compound	case	functional	remark	result
amorphous InGaZnO4 (cooled at 270 K/ps)	Ga atom (bonded to 4 O at 1.82 to 1.89 Å) (the higher in coupling of 2 such), defect-free, quenched sample 8	r2SCAN with semicore states	such values missed their lab check; a learned potential made the glass	⁷¹Ga QCC (C_Q) 21.9 MHz
amorphous In-Ga-Zn oxide (In:Ga:Zn = 2:1:1)	Ga atom (bonded to 4 O; 3.77 Å from the defect) at an O vacancy holding one H (charge -1; as H on metal; the missing O was bonded to 3 In and 1 Zn; nearest metals Ga at 1.6 Å, In at 1.7 Å, In at 2.4 Å, Zn at 3.0 Å and In at 3.6 Å)	r2SCAN meta-GGA	such values missed their lab check; a learned potential made the glass; metals trap two of the electrons, and in HSE06 such forms are almost never as stable as charge +1	⁷¹Ga QCC (C_Q) 19.0 MHz; electric-field-gradient (EFG) asymmetry η 0.70
amorphous In-Ga-Zn oxide (In:Ga:Zn = 4:2:3)	Ga atom (bonded to 5 O; to 4 O without the defect; 3.50 Å from the defect) at an O vacancy (charge +2; the missing O was bonded to 4 In; nearest metals In at 2.3 Å, In at 2.3 Å, In at 2.6 Å, In at 2.6 Å and In at 3.3 Å)	HSE06 on r2SCAN geometries	such values missed their lab check; a learned potential made the glass	⁷¹Ga QCC (C_Q) -24.5 MHz
amorphous Ga<sub>2</sub>O<sub>3</sub>	Ga atom (bonded to 4 O; 2.72 Å from the defect) at interstitial H (charge -1; as H on metal; nearest metals Ga at 1.6 Å, Ga at 2.0 Å, Ga at 2.7 Å, Ga at 2.8 Å and Ga at 3.2 Å)	LAK on r2SCAN geometries	such values missed their lab check; a learned potential made the glass; usually not the lowest form at this charge	⁷¹Ga QCC (C_Q) -22.1 MHz
amorphous In-Ga-Zn oxide (In:Ga:Zn = 2:2:1)	Ga atom (bonded to 4 O at 1.83 to 1.87 Å), defect-free, quenched sample 7	r2SCAN meta-GGA	such values missed their lab check; a learned potential made the glass	⁷¹Ga QCC (C_Q) -7.8 MHz; electric-field-gradient (EFG) asymmetry η 0.67
amorphous oxide with a metal composition of In:Ga:Zn = 1:1:2	Ga atom (bonded to 4 O; 3.75 Å from the defect) at interstitial H (charge -1; as a hydroxyl; nearest metals Zn at 2.4 Å, Zn at 2.5 Å, Zn at 2.6 Å, In at 2.8 Å and Zn at 3.1 Å)	HSE06 on r2SCAN geometries	such values missed their lab check; a learned potential made the glass; it may ionize in a larger cell; metals trap two of the electrons, and in HSE06 such forms are almost never as stable as charge +1	⁷¹Ga QCC (C_Q) -18.1 MHz
indium gallium oxide (amorphous, 3 In per 1 Ga)	Ga atom (bonded to 4 O; to 5 O without the defect; 2.30 Å from the defect) at an O vacancy (charge +2; the missing O was bonded to 3 In and 1 Ga; nearest metals In at 2.2 Å, Ga at 2.3 Å, In at 2.3 Å, In at 2.8 Å and Ga at 3.1 Å)	HSE06 on r2SCAN geometries	such values missed their lab check; a learned potential made the glass	⁷¹Ga QCC (C_Q) 18.5 MHz
amorphous oxide with a metal composition of In:Ga:Zn = 10:1:1	Ga atom (bonded to 4 O at 1.82 to 1.87 Å), defect-free, quenched sample 1	r2SCAN meta-GGA	such values missed their lab check; a learned potential made the glass	⁷¹Ga QCC (C_Q) -14.2 MHz; electric-field-gradient (EFG) asymmetry η 0.19